Computed values

compound	system	method	remark	log10 of the first-order pre-exponential factor for reaction of the adsorbed species in s⁻¹ at 250 °C	base-10 logarithm of the reactive sticking coefficient, 250 °C
Cu₂O(100) with bridging OH at an areal density of 5.6/nm², standing in for copper's native oxide	reaction O-H* + HfCl4 → O-HfCl3* + HCl at a full inhibitor layer of 3-hexyne (bound by hexyne + H* → C6H11*; 2.8 per nm²), 1.43 nm² surface unit cell, gas-phase pressure of 10 Pa	transition-state theory on r2SCAN+rVV10	not checked against measurements; a higher saddle may lie on the way; an unconfirmed saddle; the rate leaves out the wait in a deeper state, so may be far too fast; with estimated vibrations	13.1	0.0